Simulation summary

gaseous c-C4HF7⁻, doublet, much stretched, anion of: heptafluorocyclobutane / ωB97X-D3(BJ) / smallest C–F separation: 1.355 Å / shortest C-C distance: 1.474 Å / smallest C–H separation: 1.078 Å
gaseous c-C3F6O⁻, doublet, rearranged, anion of: hexafluoropropylene oxide / ωB97X-D3(BJ) / smallest C–F separation: 1.339 Å / shortest C-C distance: 1.498 Å / smallest C–O separation: 1.231 Å
gaseous CHF2O⁺, singlet, rearranged, cation of: difluoromethoxy radical / ωB97X-D3(BJ) / smallest C–F separation: 1.257 Å / C–H distance: 1.894 Å / C–O distance: 1.248 Å
gaseous CF3SH⁻, doublet, in loosely held pieces, anion of: trifluoromethanethiol / ωB97X-D3(BJ) / smallest C–F separation: 1.376 Å / C–S distance: 1.707 Å / S–H distance: 2.030 Å